Computed values

| compound | case | method | remark | energy change of reaction from isolated reactants to adsorbed products [eV] |
|---|---|---|---|---|
| amorphous SiO2 with 4.1 OH per nm² | reaction O-H* + MoO2Cl2 → O-MoO2Cl* + HCl at a full inhibitor layer of acetic acid (bound by AcOH + OH* → C2H3O2* + H2O; 3.4 per nm²), less one molecule per cell,, 1.45 nm² cell | r2SCAN+rVV10 | not checked against measurements; one patch of a glass that a learned potential made; the slab has a lower form | -0.35 |